DFT results

crystal & space group & method & remark & result \\
\hline
O₆RuSnSr₂ & I4/m & DFT-LDA & not the ground state & mean atomic volume 12.4 Å3/atom \\
PbSi & I4̄m2 & r²SCAN & - & mean density of states in a window of roughly ±0.2 eV centred on E_F 0.449 states/eV per atom; average electron speed at the Fermi level 12.28 10⁵ m/s \\
N₅Nb₃Ta₂ & C2/m & SevenNet-l3i5 (machine-learned potential) & - & mean atomic volume 11.1 Å3/atom \\
NbWTe4 & P-6m2 & rev-vdW-DF2 & - & unit-cell edge length a 3.601 Å; lattice constant c 13.89 Å; density ρ 8.381 g/cm³; avg. NN distance r_NN 2.770 Å; minimum first-shell coordination distance d_min of Te 2.748 Å; distance from tellurium to the furthest atom in its first coordination sphere 2.793 Å \\